Computed values

Within r²SCAN, Ta2MoN5 (P-1) is found to have a formation enthalpy of -0.81 eV/atom. Within r²SCAN, Zn2In2NbN5 (Pna21) is found to have a density of 6.33 g/cm3, an E_hull (compound itself excluded from the hull) of 20 meV/atom and a cohesive energy of the solid of 4.21 eV/atom. Sr3LaWN5 (P21/c) was studied in r²SCAN, where its atomic volume equals 18.2 Å^3/atom. Ga2O2(SeO3) (P21/c) was studied in r2SCAN+rVV10, where its computed direct band gap equals 4.45 eV. Within r²SCAN, LuScAl2O6 (Pmc21) is found to have a total magnetic moment per atom of 0.00 μ_B/atom. Nd2TiVO6 (C2/m) was studied in r²SCAN, where its incompressibility equals 179 GPa. Within r2SCAN+rVV10, Zn (P6/mmm) is found to have a density of 6.57 g/cm3, a cohesive energy of the solid of 1.54 eV/atom and an electronic density of states at the Fermi level N(E_F) of 0.249 per eV per atom. Experimentally, Zn (P63/mmc) has a cohesive energy of 130.5 kJ/mol (heat of sublimation). Experimentally, Zn (hcp, P63/mmc) has a density of 7.15 g/cm³. SrScAlTiO6 (Pc) was studied in r²SCAN, where its atomic volume equals 10.6 Å^3/atom. HfNbCu2 (P4mm) was studied in r²SCAN (remark: the magnetic order is undecided), where its maximum atomic magnetic moment μ_max equals 0.13 μB, its μ_0M_s equals 0.01 T and its unsigned degree of spin polarisation at E_F equals 6 %. CsAg2F6 (I422) was studied in r²SCAN, where its incompressibility equals 45 GPa. Within r²SCAN, SrFe4Si2P2 (I4/mmm) is found to have a formation enthalpy of -0.51 eV/atom. zinc-blende ZnO was studied in r²SCAN, where its density equals 5.73 g/cm3, its E_hull (compound itself excluded from the hull) equals 9 meV/atom and its cohesive energy of the solid equals 3.78 eV/atom. In the lab, ZnO (P63mc) shows a cohesive energy of 728.18 kJ/mol, or 3.7735 eV per atom (enthalpy of atomisation at 298.15 K). In the lab, ZnO (zincite, P63mc) shows a density of 5.606 g/cm³. Co3TiS5 (C2/m) was studied in r2SCAN+rVV10, where its formation enthalpy equals -0.83 eV/atom. Within r²SCAN, HfSn3 (Pm-3m) is found to have a formation enthalpy of 0.15 eV/atom. CoSiO4 (I-4) was studied in HSE06, where its computed direct band gap equals 2.50 eV, its density equals 2.38 g/cm3 and its E_hull (compound itself excluded from the hull) equals 318 meV/atom. NiIn4C2 (C2/m) was studied in r²SCAN, where its atomic volume equals 19.3 Å^3/atom. Within r2SCAN+rVV10, KTcAs (P4/nmm) is found to have a formation enthalpy of -0.31 eV/atom. Within r²SCAN, Cr5PdGa6 (Immm) is found to have a formation enthalpy of -0.18 eV/atom. Within r²SCAN, the KAl3Si (112) surface (I4mm) is found to have a surface energy γ of 0.66 J m-2. Within PBEsol+DMFT at 600 K with a fixed double counting, paramagnetic, MgVCr2C2 (P63/mmc) (double counting: fixed, bands: pbesol, kelvin: 600) is found to have a DMFT bandgap E_g in the PM phase of 0.0 eV, a mass enhancement m*/m from DFT+DMFT of 1.77, a DMFT-calculated electronic heat capacity coefficient per f.u. of 19.1 mJ/(mol K²), a largest long-lived local moment along one axis in paramagnetic DMFT of 0.81 μB and a maximum instantaneous local moment along a single axis (DMFT) of 2.14 μB. NaGaH4 (I41/a) was studied in r²SCAN, where its elastic shear modulus equals 9 GPa and its Young's modulus equals 24 GPa. Within GW (G₀W₀@r2SCAN), RbTlI2Br2 (Ama2) is found to have a computed band gap of 4.28 eV. Within r²SCAN, Na3RhO2 (Ibam) (remark: the magnetic order is undecided) is found to have a maximum atomic magnetic moment μ_max of 0.80 μB, a μ_0M_s of 0.00 T, an unsigned degree of spin polarisation at E_F of 0.00 % and a magnetic energy difference ΔE = E_other − E_FM (lowest-energy other order) of -2 meV per magnetic atom. MgCo2MnO4 (Pm) was studied in r2SCAN+U, where its atomic volume equals 12.3 Å^3/atom.